Calculated properties

Pb5Se3Te2 (Immm), (010) surface, 12.5 Å film by HISS+SOC → ionization potential 4.75 eV
IrO5W (Amm2, No. 38) by r2SCAN → density of states within about 0.4 eV of the Fermi energy 0.247 states/eV per atom
Ga2AlPAs2 (Imm2), (010) surface, 11.9 Å film by HSE06 → ionization potential 5.63 eV
BaMoF6, (11-20) film, about 11 Å thick (on the ordered crystal's own axes) by HSE06 → largest local magnetic moment (spin contribution) 1.733 μB
Cu2HgSnTe4 (I-42m, No. 121), substitutional Si on the Cu site, 1/8 substitution by r2SCAN+rVV10+SOC (remark: doubtful: it includes the strain energy of another functional's geometry) → ΔE_sub 2.49 eV
GeSi (P21/m, No. 11), (010) face, hydrogen-terminated film, 7.8 Å thick by HISS → ionization potential 5.16 eV
Au3Ca2Zn6 (P-62m, No. 189), (10-10) face, thickness t = 19.8 Å by PBEsol → WF 3.82 eV
alpha-Al2O3 (R-3c), Mn substituting for Al, 1 in 16 by DD-RSH-CAM (remark: doubtful) → calculated max. energy gap near EF 6.259 eV [expt.: undoped Al2O3 (α (sapphire), R-3c): band gap = 8.8 eV]
BeZn4S3Te2 (R3m), (11-20) surface, 7.9 Å film by HSE06 → calculated band-gap energy 2.82 eV
Ag3Pd2Pt (P-3m1, No. 164), neutral Ag vacancy, supercell size: 36 atoms, reference: pure elements by PET-OMat-S (machine-learned potential) → E_f 1.17 eV
AsBiSr3 (Pmmn, No. 59), (100) face, thickness t = 9.6 Å by LDA → CBM depth below vacuum 3.75 eV
Ge6Si5C3 (Cm), neutral Ge vacancy (site 6 of 6), 28-atom cell by r2SCAN → average displacement of first-nearest-neighbor atoms away from the defect site -0.310 Å, maximum change in position of a host atom 0.474 Å